First-principles data

compound  space group  functional  abs(m_spin) on V (SOC) [Bohr magnetons]
Hf3V2Ge3  P63/mcm  DFT (r2SCAN)  1.33